We ran r²SCAN+rVV10 on HgCd2S3 (Cc) and found that its distance between the nearest cadmium and sulfur atoms is 2.53 angstrom and its distance between the nearest mercury and sulfur atoms is 2.55 angstrom.
We ran DFT-r2SCAN on the (010) surface of Ag3PS4 (Pmn21) (ending in 2 S over 2 Ag) and found that its direction-averaged surface stress (tensile positive) is 0.2 N/m.